When ZrHfN2O (No. 8) is calculated with DFT-r2SCAN, the average volume per atom is 12.0 Å³ per atom. When ZrVCSn (No. 156) is calculated with PET-OMat-S (machine-learned potential), the average volume per atom is 19.5 Å³ per atom. When CSi5 (No. 187) (+1% equibiaxial strain in (0001)) is calculated with GFN1-xTB (tight binding), the average volume per atom is 18.5 Å³ per atom. We ran SevenNet-0 (machine-learned potential) on Pb2SeTe (No. 26) and found that its average volume per atom is 34.4 Å³ per atom. We ran DFT-PBE on AuInO (No. 67) (at p = 3 GPa) and found that its average volume per atom is 20.0 Å³ per atom. When InNdLi2 (No. 225) is calculated with PET-OMat-S (machine-learned potential) (remark: not the ground state), the average volume per atom is 21.5 Å³ per atom. We ran DFT-PBEsol on Sc5YN6 (No. 164) and found that its average volume per atom is 11.7 Å³ per atom. When Co2PtAl (Pmmm) (+0.8% biaxial strain in the (100) plane) is calculated with DFT-PBEsol, the average volume per atom is 12.4 Å³ per atom.